(001)-oriented Ta2MoSi6 surface (No. 21), 6.5 Å thick layer
functional: DFT (PBEsol)
work function: 4.10 eV

In3NP2 (No. 156)
functional: r2SCAN+D3(BJ)-ATM
calculated gap between filled and empty levels: 0.000 eV

rutile-type IrO2, Ta_Ir, site fraction 1/8
functional: DFT (LDA)
remark: doubtful: it includes the strain energy of another functional's geometry
substitution energy: -5.81 eV

Be4Se3S (No. 215), Br_S, site fraction 1/4
functional: DFT (PBE)
remark: doubtful
net spin moment of the cell: 0.107 μB
largest spin moment on one atom: 0.004 μB

LiH2OBr (No. 63), Vac_Li^{0} (2-fold site), 40-atom supercell, elemental reference states
functional: PET-OMat-S+D3(BJ) (machine-learned potential)
formation energy: 3.52 eV

Lu2InAl2As (Amm2), (010) surface, 4.2 Å film
functional: PBE+D3
calculated band gap: 0.00 eV

Sc2Hf2Cu3Ag (No. 107)
functional: DFT (PBEsol)
calculated band gap: 0.00 eV

WCrSi4 (C2/m), Mn substituting for Cr, 1 in 6
functional: DFT (r2SCAN)
density of states within about 0.4 eV of the Fermi level: 0.135 states/eV per atom
spin polarisation near the Fermi level: 20.95 %
net spin moment of the cell: 0.959 μB
largest spin moment on one atom: 1.149 μB

Ti2CSn MAX phase, B_C, +1.6% biaxial strain in the (0001) plane (indexed on the ordered cell), 12.5% B doping
functional: DFT (PBEsol)
density of states within about 0.4 eV of the Fermi level: 0.465 states/eV per atom

ScMo2Ga4 (No. 139)
functional: DFT (PBEsol)
volume: 16.0 Å³ per atom

LiPdGa2 (No. 225), Co_Pd, site fraction 1/8
functional: DFT (PBEsol)
lattice constant a: 6.063 Å
mean distance from the doped site to its 8 nearest neighbours: 2.520 Å
change in volume per atom: -1.606 %

HfZr3O8 (P-42m), neutral Zr vacancy (4-fold site), 24-atom cell, from the pure elements
functional: DFT (PBE)
remark: doubtful: it includes the strain energy of another functional's geometry
formation energy: 15.77 eV

NbP (I41md), (110) surface, 14.2 Å film
functional: DFT (LDA)
remark: doubtful: it includes the strain energy of another functional's geometry
surface energy: 2.61 J/m²

LiHg3 (No. 194)
functional: vdW-DF-cx
remark: doubtful: it includes the strain energy of another functional's geometry
formation energy: -0.23 eV per atom
measured: formation enthalpy -26.8 kcal/mol

(110)-oriented 3C-SiC surface, 20.0 Å thick hydrogen-passivated film
functional: LAK
ionization potential: 5.36 eV

OsFeSb3As (Pm)
functional: DFT (PBEsol)
density of states within about 0.4 eV of the Fermi level: 0.440 states/eV per atom